DFT results

crystal & space group & system & method & result & measured \\
\hline
Rh$_{2}$Th$_{5}$ & C2/c, No. 15 & - & r²SCAN & density 11.55 g/cm³; energy above competing phases 42 meV/atom; cohesive energy 6.34 eV/atom; states at Fermi level 1.07 per eV per atom & - \\
GaSrH$_{5}$ & Pnma, No. 62 & - & r²SCAN & density 3.06 g/cm³; energy above competing phases 24 meV/atom; cohesive energy 2.63 eV/atom & - \\
Mo$_{3}$In$_{2}$O$_{12}$ & Pbcn, No. 60 & - & r²SCAN & density 3.74 g/cm³; energy above competing phases -38 meV/atom; cohesive energy 5.32 eV/atom & - \\
Co$_{8}$Zr$_{3}$Mg & R3m, No. 160 & - & r²SCAN & density 7.78 g/cm³; energy above competing phases 16 meV/atom; cohesive energy 4.88 eV/atom; states at Fermi level 0.99 per eV per atom & - \\
Co$_{5}$Si$_{3}$ & P6$_{3}$/mcm, No. 193 & - & r²SCAN & density 7.20 g/cm³; energy above competing phases 47 meV/atom; cohesive energy 5.02 eV/atom; states at Fermi level 0.59 per eV per atom & - \\
InZnSc & P-62m, No. 189 & - & r²SCAN & density 6.33 g/cm³; energy above competing phases 70 meV/atom; states at Fermi level 0.70 per eV per atom & - \\
MoVFeO$_{7}$ & P-1, No. 2 & - & r2SCAN+U & density 3.63 g/cm³; energy above competing phases 7 meV/atom & - \\
Al$_{4}$CoFe$_{3}$ & P4/mmm, No. 123 & non-spin-polarized & r²SCAN & density 6.07 g/cm³; cohesive energy 4.33 eV/atom; states at Fermi level 1.118 per eV per atom & - \\
Nb$_{3}$O & R-3c, No. 167 & - & r²SCAN & density 8.22 g/cm³; energy above competing phases 142 meV/atom; cohesive energy 6.50 eV/atom; states at Fermi level 0.62 per eV per atom & - \\
GeSe$_{2}$ & Fd-3m, No. 227 & - & r²SCAN & density 5.52 g/cm³; energy above competing phases 183 meV/atom; cohesive energy 3.11 eV/atom & GeSe2 (amorphous): density = 4.16 g/cm³ (293 K); GeSe2 (phase not stated): cohesive energy = 3.14 eV per atom (heats of formation) \\
OsPa$_{2}$ & I4/mcm, No. 140 & - & r2SCAN+rVV10 & density 16.60 g/cm³; energy above competing phases 35 meV/atom; cohesive energy 7.71 eV/atom; states at Fermi level 1.21 per eV per atom & - \\
Cu$_{6}$GdNaO$_{8}$ & Pm-3, No. 200 & - & r2SCAN+U & density 6.68 g/cm³ & - \\